{"compound": "porous methylated silica glass (SiCOH) containing two CH3 groups per three Si (modeled by Si₂₇C₁₈O₄₅H₅₄)", "system": "one HCl molecule, at one cell's bottleneck, centred 2.63 Å from the nearest atom of the undisturbed glass, closest contact H to O 2.56 Å", "method": "PBE0-D3(BJ) on r2SCAN+rVV10 geometries", "remark": "not checked against measurements; the glass is a bond-switching model; a lower path may be missing", "permeation activation energy E_P (maximum along the most favorable pathway through the glass, measured from the free gas) [eV]": -0.21, "energy barrier for diffusion along the easiest path through the glass (highest point minus lowest-energy site) [eV]": 0.18}
{"compound": "amorphous SiO₂ (low density)", "system": "one NH3 molecule, at one cell's bottleneck, in a ring of 9 Si and 9 O atoms, centred 2.26 Å from the nearest atom of the undisturbed glass, closest contact H to O 2.16 Å", "method": "r2SCAN on r2SCAN+rVV10 geometries", "remark": "not checked against measurements; the glass is a bond-switching model; a lower path may be missing", "permeation activation energy E_P (maximum along the most favorable pathway through the glass, measured from the free gas) [eV]": 0.40, "energy barrier for diffusion along the easiest path through the glass (highest point minus lowest-energy site) [eV]": 0.95}
{"compound": "amorphous SiOCN with 11 at.% H (Si₄₀O₄₀N₁₈C₁₀H₁₄ model)", "system": "one Xe atom, at one cell's bottleneck, in a ring of 7 Si, 2 N and 5 O atoms, centred 1.79 Å from the nearest atom of the undisturbed glass, closest contact Xe to O 2.66 Å", "method": "PBE0-D3(BJ) on r2SCAN+rVV10 geometries", "remark": "not checked against measurements; the glass is a bond-switching model", "permeation activation energy E_P (maximum along the most favorable pathway through the glass, measured from the free gas) [eV]": 4.53, "energy barrier for diffusion along the easiest path through the glass (highest point minus lowest-energy site) [eV]": 5.05}
{"compound": "a-SiC:H with 42 at.% H (modeled as Si₄₀C₄₄H₆₀)", "system": "one CH4 molecule, at one cell's bottleneck, in a ring of 10 Si and 10 C atoms, centred 1.29 Å from the nearest atom of the undisturbed glass, closest contact H to H 1.69 Å", "method": "r2SCAN on r2SCAN+rVV10 geometries", "remark": "not checked against measurements; the glass is a bond-switching model", "permeation activation energy E_P (maximum along the most favorable pathway through the glass, measured from the free gas) [eV]": 2.97, "energy barrier for diffusion along the easiest path through the glass (highest point minus lowest-energy site) [eV]": 2.52}
{"compound": "hydrogenated amorphous silicon nitride (SiN:H) with 20% H (modelled as Si44N62H26)", "system": "one H2 molecule, at one cell's bottleneck, in a ring of 6 Si and 6 N atoms, centred 1.23 Å from the nearest atom of the undisturbed glass, closest contact H to H 1.65 Å", "method": "rev-vdW-DF2 on r2SCAN+rVV10 geometries", "remark": "not checked against measurements; the glass is a bond-switching model", "permeation activation energy E_P (maximum along the most favorable pathway through the glass, measured from the free gas) [eV]": 1.58, "energy barrier for diffusion along the easiest path through the glass (highest point minus lowest-energy site) [eV]": 1.76}
{"compound": "amorphous SiO2 with one OH group to six Si (modelled as Si36O75H6)", "system": "one N2 molecule, at one cell's bottleneck, in a ring of 10 Si and 10 O atoms, centred 2.31 Å from the nearest atom of the undisturbed glass, closest contact N to O 2.62 Å", "method": "PBE0-D3(BJ) on r2SCAN+rVV10 geometries", "remark": "not checked against measurements; the glass is a bond-switching model; the top is approximate, as no saddle converged", "permeation activation energy E_P (maximum along the most favorable pathway through the glass, measured from the free gas) [eV]": 0.44, "energy barrier for diffusion along the easiest path through the glass (highest point minus lowest-energy site) [eV]": 0.73}
{"compound": "B- and P-doped silica glass with B:P:Si = 3:2:14 (simulated as Si₂₈B₆P₄O₇₅)", "system": "one H2 molecule, at one cell's bottleneck, in a ring of 5 Si, 1 B, 1 P and 7 O atoms, centred 2.27 Å from the nearest atom of the undisturbed glass, closest contact H to O 2.39 Å", "method": "r2SCAN+rVV10", "remark": "not checked against measurements; the glass is a bond-switching model; one of the path's saddles is unconfirmed, so the barrier may be too low", "permeation activation energy E_P (maximum along the most favorable pathway through the glass, measured from the free gas) [eV]": 0.17, "energy barrier for diffusion along the easiest path through the glass (highest point minus lowest-energy site) [eV]": 0.30, "permeation-barrier zero-point correction ΔE_ZPE [eV]": 0.11}
{"compound": "a-Si₄O₅N₂", "system": "one triplet O2 molecule, at one cell's bottleneck, in a ring of 8 Si, 3 N and 5 O atoms, centred 1.96 Å from the nearest atom of the undisturbed glass, closest contact O to O 2.42 Å", "method": "r2SCAN+rVV10", "remark": "not checked against measurements; a learned potential made the glass; the search can miss sites where the gas takes an electron or reacts", "permeation activation energy E_P (maximum along the most favorable pathway through the glass, measured from the free gas) [eV]": 0.76, "energy barrier for diffusion along the easiest path through the glass (highest point minus lowest-energy site) [eV]": 0.99, "permeation-barrier zero-point correction ΔE_ZPE [eV]": 0.05}